Simulation summary

Calculations on an isolated neutral Zr–Lu atom pair (for the lowest state found, signed by the polarity of the lutetium end) with scalar-relativistic r2SCAN yield a dipole moment at a separation of 0.8 Å of -1.22 D, a dipole moment at a separation of 0.9 Å of -0.26 D, a dipole moment at a separation of 1 Å of -0.07 D, a dipole moment at a separation of 1.1 Å of -0.27 D, a dipole moment at a separation of 1.2 Å of -0.42 D and a dipole moment at a separation of 1.3 Å of -0.34 D.